orthorhombic HfO2(100) on amorphous SiO2, O atom (bonded to 2 Si at 1.60 to 1.61 Å with an angle of 151°; 5.5 Å from the defect's centre; 3.6 Å into the amorphous SiO2 from the interface) at interstitial O (charge 0; 6.2 Å into the amorphous SiO2 from the interface) in a stack / HSE06 (remark: one small model of the interface) / ground-state IAO charge of O -0.92 e
reaction Al(acac)(CH3)* → Al(acac)* + CH3* on Mo(111), acac: acetylacetonate / RPBE//rev-vdW-DF2 / forward activation barrier from the adsorbed reactant 0.75 eV